r2SCAN gives the (110) cubic As7In8P surface (F-43m, cubic) (remark: on the In4As3P side of (110), next to In and P) a r2SCAN activation energy for H2 dissociation from the gas phase of 0.986 eV, a r2SCAN energy of H2 fragments coadsorbed on neighboring sites of 0.11 eV and a DFT-r2SCAN transition-state energy for bond cleavage in H2 of 0.99 eV.
r²SCAN+rVV10 gives monoclinic Ir4Si5 (P21/m, monoclinic) a G-modulus of 110 GPa and a Young's modulus (Y) of 283 GPa.
r²SCAN+rVV10 gives tetragonal Ag3Mg4Rh (P4/mmm, tetragonal) a G-modulus of 43 GPa and a Young's modulus (Y) of 110 GPa.
r2SCAN predicts that hexagonal Fe3Si2Tm (P6/mmm, hexagonal) has a volume per atom of 14 Å3/atom.